Computed values

formula & symmetry & system & method & workfunction [eV] \\
\hline
PrRh2Si2 & I4/mmm & (001) surface & r2SCAN & 2.45 \\
Ga₂MgSc₂ (100) & No. 127 & - & r2SCAN & 3.87 \\